Calculations on indium arsenide (F-43m) (tensile loading in the [210] direction, uniaxial stress state) with r2SCAN yield a shortest In-As distance (among the unstrained crystal's neighbours, at the highest stress) of 2.65 Å and a longest In-As distance (among the unstrained crystal's neighbours, at the highest stress) of 2.88 Å.